Task: estimate the r²SCAN+SOC result for Ca$_2$Ga$_4$Ge$_3$LaSiY (Cm, monoclinic) (remark: doubtful: it includes the strain energy of another functional's geometry).
Answer: enthalpy of mixing ΔH$_{mix}$ from the C2/m end members Ca$_2$LaYGa$_4$Si$_4$ and Ca$_2$LaYGa$_4$Ge$_4$ 2.355 meV per atom